* zinc-blende ZnSe in F-43m, Al on Zn's site next to Li on Zn's site, charge 0: DFT-r2SCAN (remark: such values missed their lab check, which had only other elements) initial-state Se 3d binding-energy shift from the perfect crystal (one atom 1.4 Å from the defect's centre) -0.10 eV, initial-state Se 3d binding-energy shift from the perfect crystal (mean over 2 atoms 3.1 Å from the defect's centre) 0.33 eV, initial-state Se 3d binding-energy shift from the perfect crystal (mean over 2 atoms 3.2 Å from the defect's centre) -0.52 eV, initial-state Zn 2p binding-energy shift from the perfect crystal (mean over 4 atoms 3.5 Å from the defect's centre) 0.01 eV, initial-state Se 3d binding-energy shift from the perfect crystal (one atom 4.2 Å from the defect's centre, the lower in value of 2 sorts there) -0.58 eV, initial-state Se 3d binding-energy shift from the perfect crystal (one atom 4.2 Å from the defect's centre, the higher in value of 2 sorts there) 0.38 eV